DFT results

BiSb3Te6, neutral Te_Sb defect (site 1 of 3) in a sheet, periodic cell with 20 atoms by HSE06 (remark: doubtful) => work function φ 4.56 eV
Hf3ZrC3N in Pmmm, neutral C vacancy (next to 6 Hf), 32-atom cell by revTPSS => DOS within ~0.4 eV of EF 0.208 states/eV per atom